## tetragonal Ba3Hf2O7 (space group I4/mmm, No. 139), V_O[0], O-rich
r2SCAN meta-GGA results
formation energy: 6.74 eV

## Na2GeTeO6 (space group P-31c), neutral O vacancy, O-rich
r2SCAN meta-GGA results
formation energy: 3.14 eV

## cubic Mg3CdS4 (space group P-43m, No. 215), V_S[0], S-rich
r2SCAN meta-GGA results
formation energy: 4.00 eV

## rhombohedral KIrS2 (space group R-3m, No. 166), V_S[0], S-rich
r2SCAN meta-GGA results
formation energy: 3.25 eV

## orthorhombic NaTa3O8 (space group Ibam, No. 72), V_O[0], O-rich
r2SCAN meta-GGA results
formation energy: 4.62 eV

## zinc-blende CdS (space group F-43m, No. 216), V_Cd[0], Cd-rich
r²SCAN+rVV10 results
formation energy: 4.39 eV

## Mg2Cr3SbS8 (space group R-3m), neutral Cr vacancy, Cr-rich
r2SCAN meta-GGA results
formation energy: 3.00 eV

## orthorhombic KMg2Au3 (space group Cmcm, No. 63), V_Mg[0], Mg-rich
r2SCAN meta-GGA results
formation energy: 1.73 eV

## orthorhombic Cu3SbSe4 (space group Pmn21, No. 31), V_Cu[0], Cu-rich
r2SCAN meta-GGA results
formation energy: 0.36 eV

## K3SbTe3 (space group P213), neutral Te vacancy, Te-rich
r²SCAN+rVV10 results
formation energy: 1.90 eV

## tetragonal AgCuInGaTe4 (space group I-4, No. 82), V_Cu[0], Cu-rich
r²SCAN+rVV10 results
formation energy: 0.16 eV

## orthorhombic CaRhSn2 (space group Cmcm, No. 63), V_Sn[0], Sn-rich
r2SCAN meta-GGA results
formation energy: 1.62 eV